Calculated properties

[HSE] MnRbCs2H6 (I4/mmm, tetragonal): computed least direct gap = 0.89 eV
[r²SCAN] Ga3NiLa3Ge2 (P-62m, hexagonal): permittivity at 633 nm (ε1) = 5.5, permittivity at 633 nm (ε2) = 29
[r²SCAN] SrRhGeSi2 (I4mm): elastic constant (C11) = 139 GPa, elastic constant (C12) = 75.6 GPa, elastic constant (C13) = 73.6 GPa, elastic constant (C33) = 168 GPa, elastic constant (C44) = 49.3 GPa, elastic constant (C66) = 49.0 GPa
[r²SCAN] KBeScSe3 (Cmcm): hole mass (along a) = 0.21 m_e, hole mass (along c) = 1.8 m_e, hole mass (along b) = 4.7 m_e
[HSE] Cr2CaO7 (P21, monoclinic): computed least direct gap = 3.73 eV, computed band gap with spin-orbit coupling = 3.72 eV
[r²SCAN] Ca5LaAu6 (Cmmm) (remark: metallic, and in good metals electrons carry most of the heat): bulk over shear modulus = 2.48, longitudinal sound speed = 3.20 km/s, transverse sound speed = 1.64 km/s, mean sound speed = 1.84 km/s, Debye temperature = 190 K, minimum lattice thermal conductivity = 0.43 W/(m K)
[r²SCAN] Sn2PdMg (Cmcm, orthorhombic): absorption of a small sphere in water (400 to 700 nm) = 13 μm²/μm³, absorption of a small sphere in water (700 to 1350 nm) = 4.1 μm²/μm³
[r²SCAN] Ru4Ti5Hf (P4/mmm, tetragonal): volume = 15.4 Å³ per atom